First-principles data

* SnGe2Se3 (P3m1): r²SCAN+rVV10 pressure derivative of the band gap -14.0 meV/GPa, theoretical slope of Eg versus the natural logarithm of volume 0.46 eV, theoretical volume deformation potential of the minimum direct band gap 1.46 eV, B 33.0 GPa
* triclinic Ir1 S6 V2 (P-1): r²SCAN+rVV10 pressure derivative of the band gap -42.3 meV/GPa, theoretical slope of Eg versus the natural logarithm of volume 1.47 eV, theoretical volume deformation potential of the minimum direct band gap 1.11 eV, log-log slope of magnetic moment versus volume 0.33, B 34.8 GPa
* monoclinic C₁₀H₁₇Br₂N₃ (P2₁): r²SCAN+rVV10 pressure derivative of the band gap -49.3 meV/GPa, theoretical slope of Eg versus the natural logarithm of volume 0.61 eV, theoretical volume deformation potential of the minimum direct band gap 0.39 eV, B 12.3 GPa
* fibrous red P: r²SCAN+rVV10 pressure derivative of the band gap -216 meV/GPa, theoretical slope of Eg versus the natural logarithm of volume 2.91 eV, theoretical volume deformation potential of the minimum direct band gap 2.96 eV, B 13.5 GPa [measured: P (black, Cmce): bulk modulus 30.4 GPa (298 K, isothermal)]
* dolomite-type BaTi(BO₃)₂ (R-3): DFT (r2SCAN) pressure derivative of the band gap 10.5 meV/GPa, theoretical slope of Eg versus the natural logarithm of volume -0.91 eV, theoretical volume deformation potential of the minimum direct band gap -0.53 eV, B 86.4 GPa
* K2Nb3Br9 (C2/m): r²SCAN+rVV10 pressure derivative of the band gap -53.4 meV/GPa, theoretical slope of Eg versus the natural logarithm of volume 0.93 eV, theoretical volume deformation potential of the minimum direct band gap 0.70 eV, B 17.4 GPa
* tetragonal Mg1 O6 Ru2 (P4₂/mnm): DFT (r2SCAN) pressure derivative of the band gap -7.8 meV/GPa, theoretical slope of Eg versus the natural logarithm of volume 1.56 eV, theoretical volume deformation potential of the minimum direct band gap 2.00 eV, log-log slope of magnetic moment versus volume 0.57, B 201 GPa
* monoclinic Ba2 F8 Sr1 (C2/m): DFT (r2SCAN) pressure derivative of the band gap -27.6 meV/GPa, theoretical slope of Eg versus the natural logarithm of volume 1.53 eV, theoretical volume deformation potential of the minimum direct band gap 1.52 eV, log-log slope of magnetic moment versus volume 0.03, B 55.6 GPa
* rhombohedral Cd2 S1 Te1 (R3m): r²SCAN+rVV10 pressure derivative of the band gap 14.4 meV/GPa, theoretical slope of Eg versus the natural logarithm of volume -0.72 eV, theoretical volume deformation potential of the minimum direct band gap -0.72 eV, B 50.1 GPa
* InGeTe3 (P-31m): r²SCAN+rVV10 pressure derivative of the band gap -191 meV/GPa, theoretical slope of Eg versus the natural logarithm of volume 4.37 eV, theoretical volume deformation potential of the minimum direct band gap 2.66 eV, B 22.9 GPa
* orthorhombic Mg1 O10 V4 (Amm2): r²SCAN+U pressure derivative of the band gap -10.9 meV/GPa, theoretical slope of Eg versus the natural logarithm of volume 0.77 eV, theoretical volume deformation potential of the minimum direct band gap 0.78 eV, log-log slope of magnetic moment versus volume 0.24, B 70.4 GPa
* trigonal Ba1 Mn1 O8 V2 (P-3): r²SCAN+U pressure derivative of the band gap 51.9 meV/GPa, theoretical slope of Eg versus the natural logarithm of volume -2.04 eV, theoretical volume deformation potential of the minimum direct band gap -1.56 eV, log-log slope of magnetic moment versus volume -0.03, B 39.3 GPa
* CuMg5O6 (C2/m): DFT (r2SCAN) pressure derivative of the band gap -10.2 meV/GPa, theoretical slope of Eg versus the natural logarithm of volume 1.67 eV, theoretical volume deformation potential of the minimum direct band gap 1.67 eV, log-log slope of magnetic moment versus volume 0.09, B 164 GPa
* orthorhombic C1 Gd2 O5 (Cmcm): DFT (r2SCAN) pressure derivative of the band gap 20.7 meV/GPa, theoretical slope of Eg versus the natural logarithm of volume -2.74 eV, theoretical volume deformation potential of the minimum direct band gap -2.73 eV, log-log slope of magnetic moment versus volume 0.02, B 132 GPa
* tetragonal Mn2 O3 Pr2 Se2 (I4/mmm): DFT (r2SCAN) (remark: 4f levels left out; 4f moments left out) pressure derivative of the band gap -48.2 meV/GPa, theoretical slope of Eg versus the natural logarithm of volume 3.80 eV, theoretical volume deformation potential of the minimum direct band gap 3.10 eV, log-log slope of magnetic moment versus volume 0.15, B 78.9 GPa
* SrLaAsSe (R3m): r²SCAN+rVV10 pressure derivative of the band gap -42.9 meV/GPa, theoretical slope of Eg versus the natural logarithm of volume 2.38 eV, theoretical volume deformation potential of the minimum direct band gap 2.39 eV, B 55.5 GPa